crystal & space group & case & functional & remark & result \\
\hline
CoSi$_2$ (cobalt disilicide) & - & loosely packed step along the [11$\bar{2}$] direction on the (111) facet, fluorite structure, unreconstructed, terrace ending in a whole Si-Co-Si layer, one layer high, from the vicinal (597) surface with terraces 13.2 Å wide, second lowest-energy edge termination in PBEsol at midway chemical potentials, whose least coordinated atom is Si with 5 neighbours, stoichiometric, for the Co atom with 5 neighbours within 2.76 Å & GGA-PBEsol & - & z − z$_{bulk}$ (z along the outward normal of the vicinal surface) -0.05 Å; average change from bulk in the lengths of bonds to neighboring atoms -1.7 %; occupied d-band center relative to the Fermi level -1.84 eV \\
Pt (platinum) & Fm$\bar{3}$m, cubic & loosely packed step along the [11$\bar{2}$] direction on the (111) facet, unreconstructed, one layer high, from the vicinal (465) surface with terraces 13.8 Å wide, for the Pt atom with 8 neighbours within 3.32 Å & GGA-PBEsol & - & z − z$_{bulk}$ (z along the outward normal of the vicinal surface) -0.13 Å; average change from bulk in the lengths of bonds to neighboring atoms -1.2 %; occupied d-band center relative to the Fermi level -2.71 eV \\
ZrB$_2$ (zirconium boride) & P6/mmm, hexagonal & (10$\bar{1}$0)-oriented surface, AlB2-type structure, 16.5 Å slab, relaxed in the 1×1 cell, cut between atomic planes 0.91 Å apart, with B outermost on one side and Zr on the other, on the side cut with B outermost, for the B atom 2.43 Å below the outermost atom & r²SCAN & r2SCAN probably overstates the clean faces' magnetism & outward displacement from the ideal bulk position 0.00 Å; lateral displacement relative to the bulk-terminated position 0.00 Å; Bader charge -0.84 e; minimum B-B distance 1.826 Å \\
Ta & Im-3m & kink in the step along [1-11] on the (110) surface, unreconstructed, from the vicinal (17 14 -5) surface with kinks 12.3 Å apart and terraces 9.6 Å wide, for the Ta atom with 13 neighbours within 3.41 Å & GGA-PBEsol & - & z − z$_{bulk}$ (z along the outward normal of the vicinal surface) 0.14 Å; average change from bulk in the lengths of bonds to neighboring atoms 0.0 %; occupied d-band center relative to the Fermi level -1.77 eV \\